When the reaction Sc(Me-amd)3* → Sc(Me-amd)2* + Me-amd* on Al/Sc-terminated Al3Sc(111) precovered with 3.4 C2H5 per nm² (2.03 nm² cell, Me-amd: N,N'-dimethylacetamidinate) is calculated with rev-vdW-DF2 (remark: the saddle has no imaginary mode on a rigid slab), the scandium-nitrogen distance in the activated complex (bond being broken) is 2.67 Å, the net Bader charge on the adsorbate in the activated complex is -0.68 e and the zero-point energy contribution to the forward activation barrier is 0.02 eV.